Computed values

DFT-HSE06 run on full-Heusler ScAu2Al, Ga atom occupying an Al lattice site, 1 in 8 finished: density of states within about 0.4 eV of the Fermi level = 0.338 states/eV per atom
DFT-r2SCAN run on full-Heusler MnCo2Sn finished: density of states within about 0.4 eV of the Fermi level = 0.474 states/eV per atom, spin polarisation near the Fermi level = 15.63 %, largest spin moment on one atom = 3.285 μB; vs observed: ordered moment = 3.6 μB (L2_1, for Mn)
rMS-RPBEl run on TiNb15 [Pm-3m] finished: density of states within about 0.4 eV of the Fermi level = 1.469 states/eV per atom
BLYP run on YRu2Ga2B [P4/mmm], Pt atom occupying a Ru lattice site, 1 in 8 finished: density of states within about 0.4 eV of the Fermi level = 0.382 states/eV per atom